Simulation summary

With Meep, on r2SCAN with the gap of HSE06, we obtain for Ca3SiO (Pnma) a wire-grid PER at 193 nm of 12.4 dB and a wire-grid transmission for the passed polarisation at 193 nm of 24 %.